formula  space group  case  functional  calculated energy band gap [eV]
hexagonal ditungsten nitride (W$_2$N)  P6$_3$/mmc, no. 194  +1.6% biaxial strain in the (0001) plane  DFT (r2SCAN)  0.00
orthorhombic Sr$_3$GeO$_4$  Amm2, no. 38  -  DFT (r2SCAN)  2.48